Simulation summary

When CdAs₂ in I4₁22 is calculated with PET-OMAD-S (machine-learned potential), the C44 is 29.79 GPa and the ν_VRH is 0.303.

We ran LDA on BaPdIn in P-6m2 and found that its C44 is 16.83 GPa.

We ran MACE-MPA-0 (machine-learned potential) on CaCoSn in P4/nmm and found that its C44 is 19.60 GPa, its ν_VRH is 0.263, its polycrystalline longitudinal sound velocity is 3.820 km/s, its S-wave velocity of the polycrystalline material is 2.166 km/s and its ΘD (elastic) is 254.3 K.

When ZnGa₂SnN₄ in I-42m is calculated with PET-MAD-S 1.6+D3(BJ) (machine-learned potential), the C44 is 133.4 GPa, the ν_VRH is 0.279, the polycrystalline longitudinal sound velocity is 6.708 km/s, the S-wave velocity of the polycrystalline material is 3.713 km/s and the ΘD (elastic) is 534.3 K.

We ran PET-MAD-S 1.6 (machine-learned potential) on V₃Mo₃Al₂C₄ in P3m1 and found that its C44 is 144.3 GPa, its ν_VRH is 0.213, its polycrystalline longitudinal sound velocity is 7.707 km/s, its S-wave velocity of the polycrystalline material is 4.654 km/s and its ΘD (elastic) is 675.1 K.

When ZnHfSb in P4/nmm is calculated with PET-OMat-S (machine-learned potential), the C44 is 40.63 GPa, the ν_VRH is 0.307, the polycrystalline longitudinal sound velocity is 3.633 km/s, the S-wave velocity of the polycrystalline material is 1.918 km/s and the ΘD (elastic) is 229.7 K.

We ran Stillinger-Weber (force field) on Zn₇S₄Te₃ in R3m and found that its C44 is 25.34 GPa, its ν_VRH is 0.347, its polycrystalline longitudinal sound velocity is 5.543 km/s, its S-wave velocity of the polycrystalline material is 2.685 km/s and its ΘD (elastic) is 313.6 K.

We ran PET-OMat-S (machine-learned potential) on YSc₂In₃N₆ in P3m1 and found that its C44 is 79.90 GPa, its ν_VRH is 0.259, its polycrystalline longitudinal sound velocity is 6.671 km/s, its S-wave velocity of the polycrystalline material is 3.803 km/s and its ΘD (elastic) is 538.0 K.

We ran PET-OMat-S (machine-learned potential) on AgSc₂In in P4/mmm and found that its C44 is 56.82 GPa, its ν_VRH is 0.318, its polycrystalline longitudinal sound velocity is 4.322 km/s, its S-wave velocity of the polycrystalline material is 2.233 km/s and its ΘD (elastic) is 267.1 K.

We ran PET-OMAD-S (machine-learned potential) on Zr₂Ti₂SnSb in I4mm and found that its C44 is 43.74 GPa, its ν_VRH is 0.344, its polycrystalline longitudinal sound velocity is 4.729 km/s, its S-wave velocity of the polycrystalline material is 2.304 km/s and its ΘD (elastic) is 283.2 K.

When In2AlP2As in I-4m2 is calculated with GFN1-xTB (tight binding), the C44 is 26.17 GPa, the ν_VRH is 0.349, the calculated Vickers hardness (empirical relation) is 3.324 GPa, the polycrystalline longitudinal sound velocity is 4.650 km/s, the S-wave velocity of the polycrystalline material is 2.238 km/s and the ΘD (elastic) is 256.9 K.

We ran PET-MAD-S 1.6 (machine-learned potential) on Al₃B₂P₅ in R3m and found that its C44 is 59.84 GPa, its ν_VRH is 0.223, its calculated Vickers hardness (empirical relation) is 9.918 GPa, its polycrystalline longitudinal sound velocity is 8.545 km/s, its S-wave velocity of the polycrystalline material is 5.105 km/s and its ΘD (elastic) is 654.7 K.

When YTiAl in P4/nmm is calculated with MACE-MPA-0 (machine-learned potential), the C44 is 31.97 GPa and the ν_VRH is 0.332.

We ran MACE-MPA-0 (machine-learned potential) on Nb₂Ni in I4/mcm and found that its C44 is 56.98 GPa, its highest Γ-point phonon frequency of the simulation cell is 251.8 cm^-1, its ν_VRH is 0.386, its polycrystalline longitudinal sound velocity is 5.534 km/s, its S-wave velocity of the polycrystalline material is 2.384 km/s and its ΘD (elastic) is 318.2 K.

We ran PBEsol on AuAgF₆ in R-3 and found that its C44 is 10.21 GPa.

We ran MACE-MPA-0 (machine-learned potential) on MgLaGe₂ in P4/mmm and found that its C44 is 37.01 GPa, its ν_VRH is 0.241, its polycrystalline longitudinal sound velocity is 4.240 km/s, its S-wave velocity of the polycrystalline material is 2.475 km/s and its ΘD (elastic) is 286.1 K.